When vacancy-mediated migration of gold in TiSi (Pnma) (Ti-site substitution plus Ti vacancy, b < c < a cell convention, element-rich limits at the elemental phases or spontaneous vacancy onset, ignoring other compounds) is calculated with RPBE on r²SCAN geometries (remark: the same calculation in r2SCAN missed its lab check; diffusion in real samples may be far faster), the activation energy for diffusion including vacancy formation in the titanium-rich limit is 5.69 eV and the activation energy for diffusion including vacancy formation in the silicon-rich limit is 4.21 eV.
We ran r²SCAN on Mg-substituted polar orthorhombic ZrO2 with Mg on 3.12% of cation sites, having compensating vacancies on 1.56% and uncompensated vacancies on 1.56% of its O sites (zero stress, single Zr31MgO62 SQS, lowest-energy unconstrained switching path found, 32 f.u. reversed) (remark: not checked against measurements; may be too high; a path that begins at a vacancy wasn't tried) and found that its energy barrier for polarization reversal is 34.9 meV per formula unit.